Calculated properties

crystal, space group, case, theory, remark, result
zinc-blende GaP, F-43m, "Rh on Ga's site, net spin 0 μB at charge +2 and 1 μB at charge +1", HISS, this method missed its lab check, transition level ε(2+/+) measured from the VBM 0.07 eV; transition level ε(2+/+) measured down from the CBM 2.48 eV
titanium carbosilicide, P6₃/mmc, "vacancy-assisted Pt migration, replacing silicon, with a silicon-site vacancy as its partner", PBEsol on r2SCAN geometries, the same calculation in r2SCAN missed its lab check, extrinsic diffusion activation energy (fixed vacancy concentration) 0.69 eV
otherwise Cl-passivated Ge(001)-2×1 surface, -, "reaction NH3(g) → NH2* + H* (dissociative adsorption) at the two atoms of one dimer (bare Ge and bare Ge), periodic surface cell, 2.56 nm²", HSE06-D3(BJ)//r2SCAN+rVV10 with a ωB97M-V cluster correction, r2SCAN+rVV10 missed its lab check on barriers, "forward reaction barrier from the adsorbed state 1.93 eV; ETS relative to separated reactants 0.04 eV; Ea,rev 1.34 eV"
amorphous Ga-Zn oxide (Ga:Zn = 2:1), -, "Zn atom (bonded to 4 O at 1.96 to 2.06 Å), defect-free, quenched sample 7", LAK on r2SCAN geometries, such values missed their lab check; a learned potential made the glass, electric quadrupole interaction constant C_Q(⁶⁷Zn) 14.5 MHz
3C-SiC (space group F-43m) doped with 1.5×10²¹ cm⁻³ Be occupying 3.12% of the Si sites, -, "ordered neutral dopants, r2SCAN lattice parameters of the pristine host, site symmetry 3m, spin-orbit coupling neglected", LAK on r2SCAN geometries, "not checked against measurements; another form is close in energy, and other methods may prefer it", "theoretical average minority-spin in-gap impurity band energy relative to the VBM 0.77 eV; theoretical onset of the impurity band in the gap (minority spin, VBM set to zero) 0.52 eV; theoretical top of the minority-spin in-gap impurity band relative to the VBM 0.95 eV; minority-spin in-gap impurity band filling 0.0 %; Be site-projected character of the minority-spin impurity band (IB) within the bandgap 7 %; contribution of the atoms neighboring Be to the minority-spin in-gap impurity band 49 %"
amorphous In-Zn mixed oxide with a molar In-to-Zn ratio of 2:1, -, "O atom (bonded to 2 In and 2 Zn; 3.33 Å from the defect) at interstitial H (charge -1; as H on metal; nearest metals In at 1.9 Å, In at 2.0 Å, Zn at 2.5 Å, Zn at 2.8 Å and In at 3.0 Å)", HSE06 on r2SCAN geometries, such values missed their lab check; a learned potential made the glass; usually not the lowest form at this charge, ¹⁷O quadrupolar coupling constant C_Q 2.58 MHz
monoclinic hafnium(IV) oxide, -, "Ba-vacancy pair (Ba_{Hf}–V_{O}), 3-fold Hf-coordinated O site, mean distance 2.08 Å, total magnetic moment 0 μB for q = 0 and 1 μB for q = -1", HISS, the host also self-traps holes; such values missed their lab check, vertical emission energy for radiative hole capture at charge state -1 3.94 eV
gas-phase dissociative ionization e⁻ + MnCp(CO)2(CNMe) → MnCp(CO)(CNMe)⁺ + CO + 2 e⁻, -, CNMe: methyl isocyanide, B2GP-PLYP-D3(BJ)//ωB97X-D3(BJ), this method's mean absolute error is over its lab check's limit; a ground state's spin is unsure, 0 K thermochemical limit for the reaction 9.07 eV
oxygen vacancy near the interface of (0001)-oriented GaN with Al₂O₃, -, "2.7 Å into the amorphous Al2O3 from interface 1, the Ga face, (0001), of GaN against Al2O3, total charge +2, reaction: H in the O vacancy + H on a nearby anion → the vacancy + H2", HISS + transition-state theory with a kT/h prefactor, one path at one site in one model; not checked against measurements, log10(kf/s⁻¹) with zero-point energy correction at 125 °C 10.3; log10(kf/s⁻¹) with zero-point energy correction at 400 °C 11.6; log10 of the ZPE-corrected reverse rate constant in s⁻¹ at 125 °C 2.8; log10 of the ZPE-corrected reverse rate constant in s⁻¹ at 400 °C 7.2
iridium interstitial in amorphous AlN, -, EF at midgap, r2SCAN+rVV10 on r2SCAN geometries, not checked against measurements; a learned potential made the glass, lowest-energy charge state 0.00 e
CuAl2, I4/mcm, "randomly placed Sb atoms on Al sites, 2.9 per 100 lattice sites, or 4% of the Al sites", LDA on PBEsol geometries, -, DOS at EF 0.32 states/(eV atom)
Si-O cleavage by aqueous HF/HCl in a Si(OSiH₃)(OH)₂-OH cluster representing SiO₂, -, "microsolvated with 3 more H2O, 1 mol/L etchant, pre-formed etchant complex, another alternative beyond the first, associative", DLPNO-CCSD(T)/CBS//B3LYP-D4 plus ωB97M-V/SMD solvation, this method missed its lab check, Gibbs free energy barrier at 25 °C (largest rise from the reactants or any preceding minimum) 62.8 kJ/mol
"Zn-Zr co-doped h-BN-like GaN (16.7% Zn, 16.7% Zr of cation sites), constrained to be planar", -, "+2% biaxial strain relative to the wurtzite phase's (0001) plane, one Ga₃₂Zn₈Zr₈N₄₈ SQS cell", LDA, not checked against measurements, total energy relative to the wurtzite-structure film 271.1 meV per formula unit
amorphous In-Ga-Zn oxide (In:Ga:Zn = 3:1:2), -, "O atom (bonded to 2 In and 1 Zn; 3.06 Å from the defect) at an O vacancy (charge +2; the missing O was bonded to 2 In and 1 Zn; nearest metals Zn at 2.2 Å, In at 2.6 Å, In at 2.6 Å, Zn at 2.9 Å and In at 3.1 Å)", LAK on r2SCAN geometries, such values missed their lab check; a learned potential made the glass, ¹⁷O quadrupolar coupling constant C_Q 4.94 MHz
"NiSi(010) (clean surface, Pnma indexing, b = shortest axis)", -, "surface Ni atom (bonded to 4 Si, and to Zr of the adsorbate; level with the adsorbate-free surface's top heavy atom) beside intact adsorbed ZrCp(NMe2)3, 0.44 nm⁻² coverage", RPBE ΔSCF on r2SCAN+rVV10 geometries, "its lab check passed, but had no case like this; the thin slab distorts; the surface is metastable, as it has a lower form; partly dissociated, with a bond stretched by over 18%", EB(Ni 2p3/2) − EB(substrate Ni 2p3/2) -0.73 eV
gas-phase ligand exchange between RuOF₄ and TiCl₄ to form RuOClF₃ and TiCl₃F, -, -, r2SCAN-D4//ωB97X-D3(BJ), not checked against measurements, 298 K reaction enthalpy -60.2 kJ/mol
S₃SeZn₄, P4̄3m, "interstitial Ni (Niᵢ), alloy with an ordered atomic arrangement", DD-RSH-CAM, a lower state may be missing; a further charge may be stable; this method missed its lab check, highest stable defect charge state 2 e; lowest stable charge state 0.00 e
BN, F-43m, "C on N's site next to S on N's site, charge +1, spin 1/2, about Cs symmetry, nucleus: N with 4 B at 1.53 to 1.59 Å, 2.57 Å from the atom with the most spin, mean of 2 alike", PBEsol on HSE06 geometries, -, isotropic hyperfine parameter A_iso of ¹⁴N 2.22 MHz; ¹⁴N dipolar HFCC A_dip (A∥ = A_iso + 2A_dip) 1.59 MHz; atomic spin population (Voronoi partitioning) 0.025 electrons
hydroxylated (101) face of α-cristobalite SiO₂ with 4.9 OH nm⁻² present as single silanols, -, "band of the rock of CH3 bonded to O (2 modes per cell) at the reacting site after the step O-H* + Hf(MeCp)2Me(OMe) → O-Hf(MeCp)Me(OMe)* + MeCpH, supercell cross-section 1.6 nm²", r2SCAN+rVV10, such values missed their lab check in r2SCAN+rVV10; the product may have lower forms, position of the band's lowest-lying mode in the harmonic approximation 1172 cm-1; highest harmonic normal-mode frequency within the band 1184 cm-1
single adatom of Al at a step of type A (square microfacet) on Mg(0001), -, -, transition-state theory on r2SCAN+rVV10, "this method missed its lab check on barriers; the adatom is metastable, as it's lower once it enters or rearranges the surface; the prefactor is assumed, and may be tenfold off", per-path rate constant for interlayer exchange down the step at 25 °C 3.8e+10 s⁻¹; per-path rate constant for interlayer exchange down the step at 100 °C 8.9e+10 s⁻¹
TiTaN2, I41/amd, "In migration by the vacancy mechanism, an ordered alloy, on N's site, paired with a vacancy of N", optB86b-vdW on r2SCAN geometries, the same calculation in r2SCAN missed its lab check, extrinsic diffusion activation energy (fixed vacancy concentration) 1.44 eV
SiH₃N(CH₃)₂(ads) → N(CH₃)₂(ads) + SiH₃(ads) on the Si-terminated (111) surface of NiSi₂ at a CH₂CHCH₂ precoverage of 5.2 nm⁻², -, cell cross-section 1.15 nm^2, rev-vdW-DF2, "this method missed its lab check on clean surfaces' barriers; the layer has a lower arrangement that the search missed; the barrier may be too high, as the path starts above the reactants' lowest state; the surface itself rearranges; the search may have missed a lower arrangement of the layer; the path may rise further; only an estimate, as no saddle converged", transition-state energy relative to the gas-phase reactant 1.98 eV
GaEt3 adsorbed on bare β-Si3N4(0001), -, "coverage 0.67 per nm², reacted: split into GaC2H5 (on N) and 2 × C2H5 (on Si), 2 Ga-C bonds opened", r2SCAN+rVV10, "not checked against measurements; the surface is metastable, as it has a lower form; other products may be lower", reactive adsorption energy from the gas (negative if exothermic) -5.75 eV
the reaction WCl5* + Si(CH3)3* → WCl4* + SiCl(CH3)3* on W(110), -, -, RPBE//rev-vdW-DF2, "only an estimate, as no saddle converged", "ETS − EIS, with the reactants adsorbed separately as the initial state 2.07 eV"
anatase TiO₂(001) hydroxylated to 4.7 terminal OH groups/nm², -, "surface O atom (bonded to Ti, and to Ti of the adsorbate; accepting an H bond from O; 0.1 Å above the adsorbate-free surface's top heavy atom) beside the adsorbed product of the step O-H* + Ti(NEt2)4 → O-Ti(NEt2)3* + HNEt2, 0.78 nm⁻² coverage", r2SCAN ΔSCF on r2SCAN+rVV10 geometries, "its lab check passed, but had no case like this; the real surface's full reconstruction is left out; the product may have lower forms", "O 1s core ionization energy (relative to the vacuum level of the surface with no adsorbate, calibrated using one experimental peak) 535.53 eV; EB(O 1s) − EB(substrate O 1s) -0.12 eV; O 1s CLS in the initial-state approximation, relative to the substrate peak -0.39 eV; O 1s core-level shift from the substrate line (final-state part only) 0.27 eV"
hydroxylated α-Al₂O₃(0001) surface with 15.3 bridging OH groups per nm², -, "Ga atom (in C2H5Ga; bonded to C, and to 3 O of the surface) of the adsorbed product of the step O-H* + O-GaEt2* → (O)2GaEt* + C2H6 (earlier: GaEt3 binds at O-H and loses Et as C2H6), 0.73 nm⁻² coverage", r2SCAN+rVV10, the product may have lower forms, Ga-C bond distance 1.96 angstrom; minimum Ga–O bond distance to the substrate 1.79 angstrom; longest Ga–O bond length to the surface 2.04 angstrom; height z (z = 0 at the top heavy atom of the adsorbate-free surface) 0.8 angstrom
Nd-doped polar orthorhombic HfO₂ (Pca2₁) with Nd on 6.25% of cation sites and charge-compensating vacancies on 1.56% of O sites, -, "(001)-oriented film at 0% biaxial strain, single Hf₃₀Nd₂O₆₃ special quasirandom structure", r²SCAN, not checked against measurements, unit-cell dimension a 5.275 angstrom; unit-cell dimension along the b axis 5.054 angstrom; unit-cell dimension along the c axis 5.099 angstrom
antipolar orthorhombic (Pbca) HfO2 with Gd on 6.25% of the cation sites and compensating vacancies on 1.56% of the O sites, -, "clamped to the polar phase's (111) plane at 0% biaxial strain, in its own lowest orientation, one quasi-random Hf30Gd2O63 cell", r2SCAN+rVV10, -, "volume per cation site 33.47 Å^3; in-plane film stress, averaged over the two in-plane directions (tensile > 0) 0.5 GPa"
oxygen vacancy near the interface of (0001)-oriented GaN with Al₂SiO₅, -, "at 3.3 Å from interface 1 into amorphous Al₂SiO₅ (GaN (0001), Ga face, against Al₂SiO₅), site bonded to 2 Al plus 1 Si", HSE06, one site in one model; a metastable level; this method missed its lab check; includes rebonding, "vertical transition level relative to the valence band maximum of GaN, q = +1 → 0 3.53 eV; structural relaxation energy after vertical charging, q = +1 to q = 0 1.81 eV; vertical transition level relative to the valence band maximum of GaN, q = 0 → +1 -0.16 eV; structural relaxation energy after vertical charging, q = 0 to q = +1 1.88 eV; total mass-weighted displacement, +1/0 10.5 amu^½ Å"
an O vacancy near the interface of amorphous Y2O3 on amorphous SiO2, -, "4.3 Å into the amorphous Y2O3 from interface 1, at a site bonded to 3 Y", HISS, one site in one model; a lower structure may be missing; the same calculation in HSE06 missed its lab check, "effective correlation energy U (negative for negative-U behavior), charge state +1 0.64 eV"
reaction Ir(hfac)(CO)2* → Ir(CO)2* + hfac* on Ir(111) precovered with 7.4 Si per nm², -, "1.61 nm² cell, hfac: hexafluoroacetylacetonate", RPBE//rev-vdW-DF2, "the surface itself rearranges; only an estimate, as no saddle converged", transition-state energy relative to the adsorbed reactant 1.69 eV
niobium disilicide, P6₂22, "free-standing (101̄0) slab, 0.37 nm thick,, 5 atomic planes, both surfaces truncated at the Si plane 0.66 Å above the next Si plane, current in the [0001] direction at 300 K", PBEsol + non-self-consistent spin-orbit coupling on rescaled r2SCAN geometries, not checked against measurements, ballistic electrical conductance per unit width with a rigid +0.2 eV shift of the Fermi level 2.54 G₀/nm